{"compound": "AlAs", "system": "beryllium-tellurium pair (Be_Al–Te_As), charge 0, atom: Be with 3 As at 2.27 Å and 1 Te at 2.54 Å, part of the defect", "method": "r2SCAN ΔSCF", "remark": "such values missed their lab check, which had only other elements; one k-point can split like atoms by about 0.3 eV; functionals differ on Be's initial-state shifts; less sure, as charge may have moved towards the hole", "final-state screening term in ΔEB(Be 1s) relative to Be_Al(q = -1) [eV]": 0.07}